Simulation summary

| Compound | System | Theory | Remark | CTL (+2/0) depth from the CBM, including any downhill hop at each charge [eV] |
|---|---|---|---|---|
| oxygen vacancy in amorphous InGaZnO4 (cooling rate 270 K/ps) | averaged over 5 O sites, each coordinated by 1 In, 1 Ga and 2 Zn | DFT-HSE06 | a learned potential made the glass; not checked against measurements; the RPA puts such levels lower in energy; some of its traps are shallow in r2SCAN, and may ionise in a larger cell | -0.19 |